Calculated properties

When Na₂PdTe₂ (Cmc2₁, No. 36) (gap: own, wavelength: 2000, thickness: 500) is calculated with r2SCAN with independent particles and r2SCAN's gap, at 2000 nm, the refractive index at 2000 nm is 3.29 and the birefringence at 2000 nm is 1.213.